Computed values

formula	symmetry	system	theory	average volume per atom [Å^3/atom]
Cs2CaCd2Se4 (cesium calcium cadmium selenide)	No. 12	under biaxial strain of -2% in the (010) plane	PET-OMAD-S (machine-learned potential)	30.0
Sr2AuGa3 intermetallic	No. 187	-	PBEsol	24.7